DFT results

According to r2SCAN, Ag3Ba2Ge [Pmm2] has an average Bader volume of Ba of 29.2 Å³, an average Bader volume of Ag of 29.7 Å³ and an average Bader volume of Ge of 29.9 Å³.
According to r2SCAN+U, AlCuRbF6 [Pnma] has an average Bader volume of Rb of 26.0 Å³, an average Bader volume of Cu of 8.8 Å³, an average Bader volume of Al of 3.0 Å³ and an average Bader volume of F of 13.6 Å³.
At the r2SCAN+U level, Cs2VO8P2 [Pnma] shows an average Bader volume of Cs of 37.1 Å³, an average Bader volume of V of 8.2 Å³, an average Bader volume of P of 2.9 Å³ and an average Bader volume of O of 17.4 Å³.
At the r2SCAN+rVV10 level, YbCa2Sb2 [P-3m1] shows an average Bader volume of Ca of 16.3 Å³, an average Bader volume of Yb of 20.4 Å³ and an average Bader volume of Sb of 55.1 Å³.
According to r2SCAN, Nb2CaO4 [Pbcm] has an average Bader volume of Ca of 12.6 Å³, an average Bader volume of Nb of 11.3 Å³ and an average Bader volume of O of 13.2 Å³.
According to r2SCAN+rVV10, Ag2PdGeSe4 [I-4] has an average Bader volume of Ag of 22.6 Å³, an average Bader volume of Pd of 22.0 Å³, an average Bader volume of Ge of 16.8 Å³ and an average Bader volume of Se of 27.8 Å³.
According to r2SCAN, AuRhNiTi [Pmmm] has an average Bader volume of Ti of 9.2 Å³, an average Bader volume of Ni of 11.9 Å³, an average Bader volume of Rh of 16.5 Å³ and an average Bader volume of Au of 18.4 Å³.
According to r2SCAN, ZrHf3C2Se2 [P3m1] has an average Bader volume of Hf of 12.7 Å³, an average Bader volume of Zr of 13.2 Å³, an average Bader volume of C of 14.9 Å³ and an average Bader volume of Se of 23.5 Å³.
According to r2SCAN, SmRuAsO [P4/nmm] has an average Bader volume of Sm of 16.4 Å³, an average Bader volume of Ru of 17.9 Å³, an average Bader volume of As of 20.8 Å³ and an average Bader volume of O of 13.0 Å³.
At the r2SCAN level, Hf2Fe3Ir [R-3m] shows an average Bader volume of Hf of 14.1 Å³, an average Bader volume of Fe of 13.5 Å³ and an average Bader volume of Ir of 22.3 Å³.
According to r2SCAN+U+rVV10, HgCu2NaCl6 [C2/c] has an average Bader volume of Na of 8.9 Å³, an average Bader volume of Cu of 13.9 Å³, an average Bader volume of Hg of 20.7 Å³ and an average Bader volume of Cl of 29.7 Å³.
According to r2SCAN, La6NiIr2Pt [R3] has an average Bader volume of La of 28.4 Å³, an average Bader volume of Ni of 27.0 Å³, an average Bader volume of Ir of 34.3 Å³ and an average Bader volume of Pt of 33.7 Å³.
At the r2SCAN+rVV10 level, YCeO2I2 [P4mm] shows an average Bader volume of Ce of 18.8 Å³, an average Bader volume of Y of 14.2 Å³, an average Bader volume of O of 13.0 Å³ and an average Bader volume of I of 44.4 Å³.
At the r2SCAN level, GaPtCu2 [P21/m] shows an average Bader volume of Cu of 11.5 Å³, an average Bader volume of Pt of 18.7 Å³ and an average Bader volume of Ga of 11.5 Å³.
According to r2SCAN, Sc4SiCSb [Cmcm] has an average Bader volume of Sc of 11.7 Å³, an average Bader volume of Si of 36.8 Å³, an average Bader volume of C of 15.9 Å³ and an average Bader volume of Sb of 39.6 Å³.
According to r2SCAN+rVV10, PuThCs2S4 [P2/m] has an average Bader volume of Cs of 36.4 Å³, an average Bader volume of Th of 21.8 Å³, an average Bader volume of Pu of 22.2 Å³ and an average Bader volume of S of 31.7 Å³.